DFT results

## Pb5C4Ge (space group P3m1, no. 156)
optB88-vdW results
density of states within about 0.2 eV of the Fermi level: 0.242 states/eV per atom

## orthorhombic PtSi (space group Pnma, no. 62)
WC results
density of states within about 0.2 eV of the Fermi level: 0.232 states/eV per atom

## titanium iridium silicide Ti3IrSi4 (space group Pm, no. 6), -0.5% biaxial strain in the (001) plane
DFT-PBE results
density of states within about 0.2 eV of the Fermi level: 0.563 states/eV per atom
energy relative to the unstrained cell: 0.542 meV/atom
mean in-plane stress, positive in tension: -1.161 GPa

## hcp Ru
DFT (LDA) results
density of states within about 0.2 eV of the Fermi level: 0.778 states/eV per atom
mean Fermi velocity: 6.707 10⁵ m/s

## orthorhombic FeB4, +3% biaxial strain in the (010) plane, other dimensions held
DFT-PBE results
density of states within about 0.2 eV of the Fermi level: 0.323 states/eV per atom

## zirconium aluminum carbide Zr5Al2C3 (space group R-3m, no. 166)
DFT-PBE results
density of states within about 0.2 eV of the Fermi level: 0.278 states/eV per atom

## ordered MnSe0.5Te0.5 (space group P-6m2, no. 187), +0.8% biaxial strain in the (0001) plane
rev-vdW-DF2 results
remark: doubtful
density of states within about 0.2 eV of the Fermi level: 0.113 states/eV per atom

## cadmium tin phosphide CdSnP2 (space group R3m, no. 160)
DFT-PBEsol results
density of states within about 0.2 eV of the Fermi level: 0.139 states/eV per atom

## zinc-blende BiGa, +0.8% uniaxial strain along [001]
WC results
remark: doubtful: the k-mesh, or the interpolation on it, may be too coarse
density of states within about 0.2 eV of the Fermi level: 0.118 states/eV per atom

## LiZrNbCo intermetallic (space group Pmm2, no. 25)
DFT-r2SCAN results
density of states within about 0.2 eV of the Fermi level: 0.862 states/eV per atom

## Nb3Al (space group Pm-3n), on the lattice of Nb3Pb
DFT-PBE results
remark: doubtful: the average over energy may be far from the value at the Fermi level itself, and can even change the other way
density of states within about 0.2 eV of the Fermi level: 1.779 states/eV per atom

## AuPd3Sn4 (space group C2/m), on the lattice of AuCu3Sn4
DFT-PBE results
density of states within about 0.2 eV of the Fermi level: 0.395 states/eV per atom

## BaPd5 intermetallic (space group P6/mmm, no. 191), +2.25% shear strain between [11-20] and [1-100]
DFT (LDA) results
density of states within about 0.2 eV of the Fermi level: 0.892 states/eV per atom
energy relative to the unstrained cell: 1.154 meV/atom
shear stress: 0.920 GPa

## NbMoRh6 intermetallic (space group P-6m2, no. 187)
DFT-PBEsol results
density of states within about 0.2 eV of the Fermi level: 0.694 states/eV per atom

## indium sulfide InS (space group Fm-3m, no. 225)
DFT (LDA) results
density of states within about 0.2 eV of the Fermi level: 0.512 states/eV per atom
mean Fermi velocity: 7.569 10⁵ m/s

## Bi2Pd (space group I4/mmm)
r²SCAN+rVV10 results
density of states within about 0.2 eV of the Fermi level: 0.416 states/eV per atom
mean Fermi velocity: 8.590 10⁵ m/s